DFT results

We ran r2SCAN on the Sn_{C} defect in cubic diamond (C) (ground-state configuration in each charge state) and found that its elastic dipole P at charge 0, with Pij = P δij (positive for expansion of the host) is 48.0 eV. When the reaction AlH2(Me-amd)* → AlH(Me-amd)* + H* on Ir(111) (Me-amd: N,N'-dimethylacetamidinate) is calculated with harmonic transition-state theory on rev-vdW-DF2 (remark: this method missed its lab check on barriers), the log₁₀ of the surface reaction probability per collision from the gas phase at 300 °C is 0.0. When Sn on Hf's site in monoclinic HfO2 (P21/c) is calculated with r²SCAN with HSE06 band edges, the ZPL energy for hole capture by the -2 charge state is 4.22 eV, the reorganisation energy λ for hole capture by a centre of charge -2 is 0.98 eV, the average phonon energy for hole capture in charge state -2 is 65 meV, the lower-bound estimate of the Huang–Rhys parameter S for hole trapping in charge state -2 is 15.1, the classical energy barrier for hole capture by multiphonon emission at charge -2 is 2.68 eV and the full width at half maximum of the emission band at 300 K for hole capture at charge -2 is 0.64 eV. When the gas-phase dissociative electron attachment e⁻ + nPrOH → C2H5 + CH2OH⁻ (parent molecule: 1-propanol) is calculated with PBE0-D3(BJ)//ωB97X-D3(BJ) (remark: not checked against measurements), the 0 K thermochemical limit for the reaction is 3.88 eV. When an adlayer of TaCp on Si-terminated TaSi2(10-12) (2.04 nm² cell) is calculated with rev-vdW-DF2 (remark: not checked against measurements; the surface itself rearranges), the ΔEf per adsorbate at 2.0 nm^-2 vs. Ta(s), CH4(g), H2(g), mean is 3.73 eV, the ΔEf per adsorbate at 2.5 nm^-2 vs. Ta(s), CH4(g), H2(g), mean is 3.80 eV, the ΔEf per adsorbate at 2.9 nm^-2 vs. Ta(s), CH4(g), H2(g), mean is 3.95 eV and the ΔEf per adsorbate at 3.4 nm^-2 vs. Ta(s), CH4(g), H2(g), mean is 4.15 eV. When the V_{In} defect in c-In2O3 (charge 0, spin 1/2, on the In site with 6 O at a mean 2.19 Å, about C2 symmetry, nucleus: In with 6 O at 2.11 to 2.22 Å, 4.83 Å from the atom with the most spin, mean of 2 alike) is calculated with PBEsol on HSE06 geometries (remark: the isotropic part lacks core polarization), the Fermi contact hyperfine parameter a of ¹¹⁵In is -1.48 MHz and the anisotropic ¹¹⁵In hyperfine interaction constant b (A∥ = a + 2b) is 0.99 MHz. When the Os_{Si} defect in quartz (SiO2) (P3221) (N↑ − N↓ equivalent to 2 μB at q = -2 and 3 μB at q = -3) is calculated with DD-r²SCAN (remark: a lower electronic state was found; an unsure charge correction; such values missed their lab check), the vertical photoluminescence energy for electron capture at charge -2 is 0.17 eV, the Franck-Condon photoionization energy for electron release from charge -3 is 3.36 eV, the vertical optical emission energy, defect to valence band, charge -3 before capture is 7.22 eV and the vertical photoionisation energy for hole release from charge state -2 is 10.41 eV. When the reaction HfCl4 → HfCl3* + Cl* at a full inhibitor layer of bis(dimethylamino)dimethylsilane (bound by SiMe2(NMe2)2 → SiC4H12N* + C2H6N*; 1.3 per nm²) on clean (110) facet of W (1.48 nm² of surface per supercell) is calculated with r²SCAN+rVV10 (remark: the inhibitors move aside, over an unknown barrier), the Hf–Cl distance between the reacting atoms in the transition state is 2.98 Å and the Cl–W distance between the reacting atoms in the transition state is 2.86 Å. We ran r2SCAN on cleavage along a (110) plane doped with Sn at Cu sites in Cu (Fm-3m) (2.77 Sn atoms/nm² (1 per 4 primitive surface cells), charge-neutral supercell, cleaved between atomic layers 1.26 Å apart, Sn on the relaxed cleavage surface) and found that its electron work function (of the face with Sn) is 4.4 eV. When a free pair of neutral scandium and yttrium atoms (lowest electronic state identified) is calculated with scalar-relativistic r²SCAN, the energy of the highest occupied orbital at an internuclear distance of 2 Å is -2.65 eV, the energy of the highest occupied orbital at an internuclear distance of 2.2 Å is -2.81 eV and the energy of the highest occupied orbital at an internuclear distance of 2.4 Å is -2.68 eV. We ran scalar-relativistic r²SCAN on a free pair of neutral boron and gallium atoms (positive sign corresponds to δ+ on Ga, lowest electronic state obtained) and found that its dipole moment at R = 0.8 Å is 0.79 D, its dipole moment at R = 0.9 Å is 0.96 D, its dipole moment at R = 1 Å is 1.12 D, its dipole moment at R = 1.1 Å is 1.27 D, its dipole moment at R = 1.2 Å is 0.92 D and its dipole moment at R = 1.3 Å is 0.85 D. We ran HISS + transition-state theory with a kT/h prefactor on O-vacancy defect near the interface of an amorphous SiO2 film on amorphous InGaZnO4 (model #2) (2.1 Å into the amorphous InGaZnO4 from interface 2, total charge +2, reaction: H in the O vacancy + H on a nearby anion → the vacancy + H2) (remark: one path at one site in one model; an end point may not be fully relaxed; not checked against measurements) and found that its log₁₀ of the forward reaction rate (s⁻¹) including zero-point energy at 125 °C is -0.3 and its log₁₀ of the forward reaction rate (s⁻¹) including zero-point energy at 400 °C is 5.4. We ran r²SCAN+rVV10 on ZrO2 (Pca2₁) doped with Ti at 6.25% of the cation sublattice (coherently strained (001) film, -3% biaxial, disorder represented by one Zr30Ti2O64 quasirandom cell, single ferroelectric domain, 1-axis long, 3-axis parallel to the fluorite-referenced polarization) (remark: not checked against measurements; functionals disagree widely) and found that its d33,eff of a clamped film along the film normal is -1.27 pm/V. When interstitial N at the (211) twin boundary in C11b WSi2 (one segregated atom for every 0.85 nm² of boundary) is calculated with RPBE (remark: not checked against measurements), the free-surface minus interface segregation energy per solute atom (Rice-Wang, negative = embrittling), with the most stable site on either fracture surface is -1.97 eV. We ran HSE06 on O interstitial near the amorphous HfO2/amorphous InGaZnO4 interface (0.5 Å into the amorphous HfO2 from interface 1, bonded to 1 O + 1 Zn at charge +2, bonded to 1 Hf + 1 In + 1 Zn at charge -2, Fermi level at the VBM of amorphous InGaZnO4, against O2 molecules) (remark: one site in one model; includes a wider rearrangement of the stack; the defect moves or rebonds away from this site; not converged with the cell's size; its depth differs with its charge; not checked against measurements) and found that its E_form(q = -2) is 4.40 eV. We ran r²SCAN+rVV10 on the band of the Si-Si stretch of Si bonded to two Si (mixed with the motion of the slab's own bonds; one mode per cell) at the reacting site after the step SiH2* → Si* + H2(g) (bridging the two atoms of one dimer (Si and Si)) on otherwise unpassivated Si(001)-2×1 surface (computational cell 2.4 nm² in area) (remark: not checked against measurements; this method's intensities are noisy on Si and Ge, and weak ones by twofold or more; the product may have lower forms) and found that its per-cell infrared absorption intensity for light polarized normal to the surface is 0.3 km/mol. When the saddle point of the gas-phase MoOCl4 + c-(OSiH2OSiH2OSiH2OSiH2) → MoO(OSiH2OSiH2OSiH2OSiH2Cl)Cl3 reaction (singlet path; second reactant: a molecular model of a siloxane ring of four Si; surface modeled: silica) is calculated with ωB97X-D3(BJ), the imaginary frequency ν‡ (absolute value) is 152 cm^-1 and the q_Hirshfeld (first reactant fragment) is 0.12 e. When P on Si's site next to interstitial N in 4H-SiC (P63mc) (4H polytype, charge +1, spin 1/2, on the quasi-cubic site of Si, about C1 symmetry, nucleus: C with 1 P at 1.80 Å and 3 Si at 1.88 to 1.93 Å, 2.72 Å from the atom with the most spin) is calculated with DD-PBE0 on HSE06 geometries, the ¹³C isotropic hyperfine parameter a_iso is 17.7 MHz, the dipolar ¹³C hyperfine coupling constant T (A∥ = a_iso + 2T) is 3.27 MHz and the net spin within the atom's Voronoi cell is 0.029 electrons. When the loss of one H atom from adsorbed CH3CH2C(O)CHCHC to the Rh(211) surface, leaving CH3CHC(O)CHCHC* and H* is calculated with harmonic transition-state theory on r²SCAN+rVV10//rev-vdW-DF2 (remark: the same calculation in rev-vdW-DF2 missed its lab check on barriers; the slab's lower magnetic state isn't used), the log10(kf/s⁻¹) at 200 °C is 10.4, the log10(kf/s⁻¹) at 300 °C is 10.9, the log10(kf/s⁻¹) at 400 °C is 11.3 and the log10 of the backward rate constant in site⁻¹ s⁻¹ at 300 °C and unit coverages is 6.5. When a threefold-coordinated N with a dangling bond (bonded to three Ga) near the Al2SiO5/GaN(0001) interface (within the GaN layer, 1.2 Å from interface 2, where its N-polar (000-1) surface meets Al2SiO5, EF at the GaN VB edge, molecular H2 reference state) is calculated with r2SCAN (remark: one site in one model; not checked against measurements), the formation energy of the defect in charge state 0 relative to the same site passivated by hydrogen is 2.47 eV and the formation energy of the defect in charge state -1 relative to the same site passivated by hydrogen is 3.31 eV. When the reaction P(SH)2(g) + e⁻ → P(SH)⁺(g) + SH⁻(g) + e⁻ is calculated with CCSD(T)//ωB97X-D3(BJ) (remark: not checked against measurements), the 0 K thermochemical limit for the reaction is 8.71 eV. When an In atom (neighbours O at 2.05, 2.21, 2.23, 2.23, 2.33 and 2.52 Å; nearest metal In at 3.11 Å; 6.82 Å from the defect) at an O vacancy holding one H (charge 0; as H on metal; the missing O was bonded to 3 In and 1 Zn; nearest metals Zn at 2.1 Å, In at 2.1 Å, In at 2.2 Å, In at 2.4 Å and In at 3.4 Å) in amorphous InZnO_x (In/Zn = 5/1) is calculated with HSE06 on r²SCAN geometries (remark: not checked against measurements; a learned potential made the glass; it may ionize in a larger cell; this method's Ga and In couplings were 30 to 70% too small in two measured radicals; the isotropic part lacks core polarization; this form is never the stable one in HSE06), the A_iso(¹¹⁵In) is 67.1 MHz, the weakest principal hyperfine coupling to the indium-115 nucleus is 64.7 MHz, the A_mid(¹¹⁵In) (hyperfine principal value of intermediate magnitude) is 65.4 MHz and the largest-magnitude principal value of the ¹¹⁵In hyperfine tensor is 71.2 MHz. We ran ωB97X-D3(BJ) on gaseous SnCl(NH2)2⁺ (singlet, cation of: diamidochlorotin) and found that its Sn Hirshfeld charge is 0.93 e, its Cl Hirshfeld charge is -0.02 e and its Hirshfeld fragment charge of each amide (NH2) ligand is 0.04 e. When C2H6* dissociation to 2 CH3* on Mo(110) is calculated with optB88-vdW//rev-vdW-DF2 (remark: the same calculation in rev-vdW-DF2 missed its lab check; only an estimate, as no saddle converged), the forward activation barrier from the adsorbed reactant is 1.35 eV and the saddle-point energy with respect to the gaseous reactant is 1.06 eV.